At the rev-vdW-DF2 level, Hf3SiO8 in #71 (remark: doubtful: it includes the strain energy of another functional's geometry) shows an energy of mixing from SiO2 and HfO2 in the P42/mnm structure of 102.9 meV/atom.